DFT results

Calculations on BaNi2P2 (I4/mmm) with DFT-r2SCAN yield a NN Ni–P separation of 2.23 angstrom and a NN Ba–P separation of 3.37 angstrom.
With r2SCAN+rVV10, we obtain for EuCl2·2H2O (C2/c) a NN O–H separation of 0.98 angstrom, a NN H–Cl separation of 2.07 angstrom and a NN Eu–O separation of 2.64 angstrom.
Calculations on LaCuTeS (P21/c) with DFT-r2SCAN yield a NN Cu–S separation of 2.30 angstrom, a NN Cu–Te separation of 2.64 angstrom and a NN La–S separation of 2.88 angstrom.
With r2SCAN+rVV10, we obtain for LaHP2O7·3H2O (Aea2) a NN H–O separation of 0.97 angstrom, a NN P–O separation of 1.49 angstrom and a NN La–O separation of 2.42 angstrom.
Calculations on Eu3Bi2S4F4 (I4/mmm) with r2SCAN+rVV10 yield a NN Eu–F separation of 2.44 angstrom and a NN Bi–S separation of 2.56 angstrom.
With r2SCAN+rVV10, we obtain for Sn2Te3 (R-3m) a NN Sn–Te separation of 2.96 angstrom.
Calculations on α-quartz silicon(IV) oxide (P3221) with DFT-r2SCAN yield a NN Si–O separation of 1.61 angstrom.
With r2SCAN+rVV10, we obtain for Ca2CuAl (R3m) a NN Cu–Al separation of 2.48 angstrom, a NN Ca–Al separation of 3.12 angstrom and a NN Ca–Cu separation of 3.12 angstrom.
With DFT-r2SCAN, we obtain for Sr2YSbO6 (Fm-3m) a NN Sb–O separation of 1.97 angstrom, a NN Y–O separation of 2.19 angstrom and a NN Sr–O separation of 2.94 angstrom.
Calculations on calcite-type ScBO3 (R-3c) with DFT-r2SCAN yield a NN B–O separation of 1.38 angstrom and a NN Sc–O separation of 2.13 angstrom.
Calculations on In2GaPaBr8 (P2/m) with r2SCAN+rVV10 yield a NN Pa–Br separation of 2.69 angstrom, a NN In–Br separation of 2.94 angstrom and a NN Ga–Br separation of 3.03 angstrom.
Calculations on wurtzite-stannite Cu2CdSiS4 with DFT-r2SCAN yield a NN Si–S separation of 2.14 angstrom, a NN Cu–S separation of 2.29 angstrom and a NN Cd–S separation of 2.54 angstrom.
With r2SCAN+rVV10, we obtain for CrPSe3 (P21/m) a P–P nearest-neighbor distance of 2.24 angstrom, a NN P–Se separation of 2.24 angstrom and a NN Cr–Se separation of 2.48 angstrom.
Calculations on CaW2O6 (Pmn21) with DFT-r2SCAN yield a NN W–O separation of 1.93 angstrom and a NN Ca–O separation of 2.48 angstrom.
Calculations on CaCrO3 (Pnma) with r2SCAN+U yield a NN Cr–O separation of 1.88 angstrom and a NN Ca–O separation of 2.33 angstrom.
With DFT-r2SCAN, we obtain for pyrochlore lutetium dititanate a NN Ti–O separation of 1.95 angstrom and a NN Lu–O separation of 2.16 angstrom.